First-principles data

Li3AsO4 in Pmn21, +2.4% uniaxial strain along [001], other dimensions held by LDA -> hole mass (harmonic mean over directions) 2.946 m_e